With HISS, we obtain for O vacancy with added N near the amorphous SiO₂/amorphous InGaZnO₄ interface (model 2) (1.3 Å into the amorphous InGaZnO4 from interface 2) (remark: one site in one model; the passivant doesn't stay bonded at the defect; includes a wider rearrangement of the stack; an unsure charge correction; the same calculation in HSE06 missed its lab check) an E(+4/+3) − EV, with EV of amorphous InGaZnO₄ of 1.27 eV.